Computed values

[r²SCAN+D3(BJ)] ordered TiWS2.5Se1.5 (space group Cm): avg. distance from W to its 6 NNs = 2.461 Å